First-principles data

## gaseous Hhfac, name: hexafluoroacetylacetone (enol)
r2SCAN-D4//ωB97X-D3(BJ) results
remark: this method's mean absolute error is over its lab check's limit
vertical ionization energy: 10.47 eV
adiabatic electron affinity: 1.83 eV

## diamond cubic Si, S-vacancy complex (S_Si–V_Si), charge -1, spin 1/2, about Cs symmetry, nucleus: Si with 4 Si at 2.36 to 2.40 Å, 4.14 Å from the atom with the most spin, mean of 2 alike
DD-PBE0 on HSE06 geometries results
remark: sensitive to the k-mesh
net spin on the atom (in its Voronoi cell): 0.033 electrons

## dissociation of adsorbed CH3N(CH3)CH2C(CH2)O into adsorbed CH3N(CH2)CH2C(CH2)O and H on Cu(111)
harmonic transition-state theory on RPBE//rev-vdW-DF2 results
log10 of the forward rate constant in s⁻¹ (200 °C): 4.0
log10 of the forward rate constant in s⁻¹ (300 °C): 5.5
log10 of the forward rate constant in s⁻¹ (400 °C): 6.6
log10 of the backward rate constant in s⁻¹ (300 °C, per site at unit coverages): 13.1

## zinc blende BN, substitutional Si on the N site (Si_N), q = +2, spin state 2S = 3
r2SCAN + T-matrix results
remark: not checked against measurements; the defect's scattering is probably a little low; a weak resonance can come from the cell's size; leaves out scattering by the defect's spin or reorientation
resonant phonon-scattering frequency: 9.8 THz

## bare Ru(0001), reaction [CH3S]* + Ru(EtCp)2 → EtCp* + [CH3S]Ru(EtCp) (Ru(EtCp)2 = bis(ethylcyclopentadienyl)ruthenium) at a full inhibitor layer of methanethiol (bound by MeSH → CH3S* + ½ H2; 6.3 per nm²), 1.57 nm² cell, gas at 10 Pa
transition-state theory on r2SCAN+rVV10 results
remark: not checked against measurements; from a constrained structure, not a true saddle; with estimated vibrations
log10 of the prefactor of the reaction from the adsorbed state in s⁻¹ (250 °C): 12.8
log10 of the rate constant of the reaction from the adsorbed state in s⁻¹ (250 °C): -29.2

## wurtzite GaN, complex of substitutional Fe on the Ga site and a N vacancy (Fe_Ga–V_N), charge 0, spin 2, about Cs symmetry, nucleus: Ga with 3 N at 1.94 to 1.96 Å, 3.05 Å from the atom with the most spin, mean of 2 alike
DD-PBE0 on HSE06 geometries results
remark: the isotropic part lacks core polarization
isotropic ⁶⁹Ga hyperfine coupling a: -5.17 MHz
axial ⁶⁹Ga hyperfine coupling b (A∥ = a + 2b): -0.28 MHz

## amorphous 4:1:1 indium-gallium-zinc oxide, In atom (bonded to 6 O; 3.33 Å from the defect) at an O vacancy holding one H (charge +1; as H on metal; the missing O was bonded to 1 In and 2 Ga; nearest metals Ga at 1.8 Å, In at 2.3 Å, Ga at 2.7 Å, In at 3.6 Å and In at 3.6 Å)
LAK on r2SCAN geometries results
remark: such values missed their lab check, which had only other elements; a learned potential made the glass; the sign means little, as η is near 1
quadrupole coupling C_Q of ¹¹⁵In: -120 MHz

## gaseous Sb2, name: diantimony
ωB97M-V//ωB97X-D3(BJ) results
ground-state spin multiplicity: 1

## intermediate in the aqueous cleavage of the Si-O bond of Si(OH)3-OH by acid hydrolysis with H3O⁺, 3 further explicit waters, etchant at 1 mol/L, associative path; at this point: adduct
B3LYP-D4/C-PCM results
Si-O distance (bond to the leaving group): 1.853 Å

## gas-phase ion-pair process e⁻ + Rh(OAc)3 → Rh(OAc)2⁺ + OAc⁻ + e⁻
ωB97M-V//ωB97X-D3(BJ) results
remark: not checked against measurements; a ground state's spin is unsure
thermochemical threshold energy at 0 K: 8.44 eV

## ZB GaAs, W interstitial defect (W_i), 1e20 neutral defects per cm³ at 300 K, in the relaxation time approximation
r2SCAN + T-matrix and Boltzmann transport results
remark: this method missed its lab check
phonon frequency (below which 50% of the heat is carried): 1.2 THz
phonon mean free path (below which 50% of the heat is carried): 210 nm

## glassy InGaZnO4, Ga atom (bonded to 4 O; 2.49 Å from the defect) at interstitial H (charge -1; as a hydroxyl; nearest metals Zn at 2.3 Å, Ga at 2.3 Å, Ga at 2.5 Å, Ga at 2.6 Å and Zn at 2.9 Å)
HSE06 on r2SCAN geometries results
remark: such values missed their lab check; a learned potential made the glass; it may ionize in a larger cell; metals trap two of the electrons, and in HSE06 such forms are almost never as stable as charge +1; the sign means little, as η is near 1
quadrupole coupling C_Q of ⁷¹Ga: 20.7 MHz

## wurtzite-structure ZnO with 25% of its cation sites occupied by Cd, (0001) growth plane, +2% biaxial strain, disorder represented by a single quasi-random Zn36Cd12O48 supercell
PBEsol results
remark: not checked against measurements; the gap is narrow, which makes responses unsure
longitudinal sound speed along c at open circuit: 5.35 km/s

## amorphous 3:1:1 indium-gallium-zinc oxide, In atom (bonded to 6 O at 2.06 to 2.45 Å), quenched, defect-free, sample ID 1
HSE06 on r2SCAN geometries results
remark: such values missed their lab check, which had only other elements; a learned potential made the glass
quadrupole coupling C_Q of ¹¹⁵In: 67 MHz

## interstitial W inside the layer in free-standing monolayer 2H-WS2
r2SCAN+rVV10 + spin-orbit coupling results
remark: the same atoms are lower as another defect; such values missed their lab check
transition level above valence band (+1/0): -0.17 eV
transition level below conduction band (+1/0): 1.88 eV
transition level relative to the vacuum level (+1/0): -5.89 eV
transition level above valence band (0/-1): 2.00 eV
transition level below conduction band (0/-1): -0.29 eV
transition level relative to the vacuum level (0/-1): -3.72 eV

## gaseous Al(OiPr)2, name: diisopropoxoaluminium
ωB97M-V//ωB97X-D3(BJ) results
Al 3s share of the orbital emptied by vertical ionization: 47 %
Al 3p share of the orbital emptied by vertical ionization: 27 %
O 2p share of the orbital emptied by vertical ionization: 14 %
share of the orbital emptied by vertical ionization that lies outside the free atoms' occupied shells: 5 %
root-mean-square radius of the orbital emptied by vertical ionization: 1.7 Å

## an isolated pair of neutral Mn and Nb atoms, lowest electronic state found, relative to the separate atoms
scalar-relativistic r2SCAN results
remark: not checked against measurements
interaction energy (0.25 Å apart): 10464.9 eV
interaction energy (0.3 Å apart): 6894.0 eV
interaction energy (0.35 Å apart): 4586.5 eV
interaction energy (0.4 Å apart): 3189.3 eV
interaction energy (0.45 Å apart): 2288.6 eV
interaction energy (0.5 Å apart): 1672.9 eV

## bare IrO2(110) surface, surface O atom (bonded to 2 Ir; level with the surface's top heavy atom; one of 6 alike)
PBEsol ΔSCF on r2SCAN+rVV10 geometries results
remark: its lab check passed, but had no case like this; the thin slab distorts
core-level O 1s binding energy (from the Fermi level, calibrated to one measured line): 528.77 eV
core-level O 1s binding-energy shift (relative to the substrate's own line): -1.82 eV

## neutral Mn atom interacting with a neutral Hg atom in vacuum, lowest of the calculated electronic states
scalar-relativistic r2SCAN results
highest occupied orbital energy (0.3 Å apart): -1.69 eV
highest occupied orbital energy (0.35 Å apart): -3.21 eV
highest occupied orbital energy (0.4 Å apart): -4.67 eV
highest occupied orbital energy (0.45 Å apart): -4.79 eV
highest occupied orbital energy (0.5 Å apart): -4.88 eV
highest occupied orbital energy (0.6 Å apart): -4.52 eV

## gas-phase reaction PH2(NHtBu) → PH + tBuNH2
ωB97M-V//PBE0-D3(BJ) results
remark: not checked against measurements; the products need a change of spin
activation enthalpy at 298 K (one step): 228.4 kJ/mol
Gibbs energy of activation at 298 K and 1 bar (one step): 228 kJ/mol
Gibbs energy of activation at 500 K and 1 bar (one step): 229 kJ/mol
Gibbs energy of activation at 700 K and 1 bar (one step): 229 kJ/mol

## gaseous Te(tBu), name: (tert-butyl)tellurium
ωB97X-D3(BJ) results
Hirshfeld charge on the Te atom: 0.01 e
Hirshfeld charge on the tert-butyl ligand: -0.01 e
Hirshfeld spin population on the Te atom: 0.94
Hirshfeld spin population on the tert-butyl ligand: 0.06

## wurtzite-structure GaN with 33.3% of its cation sites occupied by Lu, zero stress, single Ga32Lu16N48 SQS, monodomain state
r2SCAN+rVV10 results
remark: not checked against measurements
elastic constant C11: 261 GPa
elastic constant C12: 135 GPa
elastic constant C13: 122 GPa
elastic constant C33: 225 GPa
elastic constant C44: 71 GPa

## the gas-phase dissociation BCl3(NHMe2) → BCl2(NHMe2) + Cl
ωB97M-V//ωB97X-D3(BJ) results
remark: not checked against measurements
bond dissociation energy at 0 K: 5.09 eV

## MoSi2 (I4/mmm), unsupported Ø 1.26 nm nanowire with [110] axial orientation, made, wire stoichiometry Mo14Si28, 42 atoms in the 1D unit cell, temperature 300 K, axial current flow
PBEsol on rescaled r2SCAN geometries results
remark: not checked against measurements; functionals differ widely on its moments; its moments gain little, and may vanish with more k-points
ballistic conductance: 4.07 G₀
ballistic conductance per cross-sectional area: 0.255 ×10¹⁵ S/m²
ratio to the bulk's ballistic conductance per area: 2.10
ratio to the bulk's conductivity (at the same constant relaxation time): 0.518
share of the ballistic conductance in the majority spin channel: 51 %

## neutral K atom interacting with a neutral Sr atom in vacuum, lowest electronic state obtained, classical binary collision, repulsive part of the potential only, energy in the centre-of-mass frame
scalar-relativistic PBE0 results
remark: not checked against measurements
momentum-transfer cross section (at 100 eV): 4.53 Å²
momentum-transfer cross section (at 300 eV): 2.58 Å²
momentum-transfer cross section (at 1000 eV): 1.24 Å²
momentum-transfer cross section (at 3000 eV): 0.591 Å²

## gaseous GeCl3(NH2)
PBE0-D3(BJ) results
dipole moment: 2.30 D
HOMO energy: -8.66 eV
calculated HOMO-LUMO gap: 7.01 eV
zero-point energy: 79.5 kJ/mol
standard entropy at 298 K: 373 J/(mol K)
harmonic wavenumber of the strongest infrared band: 574 cm-1

## β-Si3N4 (P63/m), substitutional As on the N site (As_N), charge -3, spin 1/2, on the N site with 3 Si at a mean 1.74 Å, about C1 symmetry, nucleus: Si with 4 N at 1.75 to 1.79 Å, 2.63 Å from the atom with the most spin
DD-PBE0 on HSE06 geometries results
remark: this charge is never the stable one
net spin on the atom (in its Voronoi cell): 0.031 electrons

## the reaction MoOCl4* → MoOCl3* + Cl* on Mo(110) precovered with 3.6 C2H5 per nm², 1.12 nm² cell
harmonic transition-state theory on optB88-vdW//rev-vdW-DF2 results
remark: the same calculation in rev-vdW-DF2 missed its lab check on clean surfaces' barriers; the layer rearranges into a higher form than its reference, and a lower one may exist; an adsorbed state may be short-lived; it may split as it lands; may be too fast, as any rise to the separated fragments isn't counted
log10 of the forward rate constant in s⁻¹ (200 °C): 12.1
log10 of the forward rate constant in s⁻¹ (300 °C): 12.2
log10 of the forward rate constant in s⁻¹ (400 °C): 12.3

## gas-phase reaction Zn(acac)2(NMe3) → Zn(acac)2 + NMe3, acac: acetylacetonato
a collision-limit estimate on r2SCAN-D4//PBE0-D3(BJ) results
remark: not checked against measurements
log10 of an upper bound on the high-pressure rate constant in s⁻¹ (200 °C): 12.1

## gas-phase electron–SiH2BrI collision process yielding the SiHBrI⁺ fragment ion, a neutral H atom and 2 free electrons
B2GP-PLYP-D3(BJ)//ωB97X-D3(BJ) results
remark: not checked against measurements
thermochemical threshold energy at 0 K: 11.08 eV

## vapor-phase oxidative addition (OA) step PtCl2(CO)2 + SiH4 → PtH(SiH3)Cl2(CO)2
transition-state theory with Eckart tunneling on ωB97M-V//ωB97X-D3(BJ) results
remark: this method missed its lab check on rates; may be far slower at low pressure
log10 of the rate constant in cm³ molecule⁻¹ s⁻¹ (100 °C, high-pressure limit): -23.8
log10 of the rate constant in cm³ molecule⁻¹ s⁻¹ (200 °C, high-pressure limit): -21.4
log10 of the rate constant in cm³ molecule⁻¹ s⁻¹ (300 °C, high-pressure limit): -19.8
log10 of the rate constant in cm³ molecule⁻¹ s⁻¹ (400 °C, high-pressure limit): -18.7

## gas-phase reaction ZrEt4 + H2O → ZrEt3(OH) + C2H6
transition-state theory on CCSD(T)//PBE0-D3(BJ) results
remark: not checked against measurements; the reactants first form a complex; the barrier from the reactants' complex may be much higher
log10 of the rate per molecule in s⁻¹ under 100 Pa of the co-reactant (200 °C): 3.3
log10 of the rate per molecule in s⁻¹ under 100 Pa of the co-reactant (300 °C): 3.0
log10 of the rate per molecule in s⁻¹ under 100 Pa of the co-reactant (400 °C): 2.8